Computed values

## Sc₄HfTiIn₆ intermetallic (I4/mmm)
HISS results
total magnetic moment per atom: 0.16 μB per atom

## scandium palladium phosphide ScPdP (P6̄2m)
HISS results
density of states within about 0.2 eV of the Fermi energy: 0.105 states/eV per atom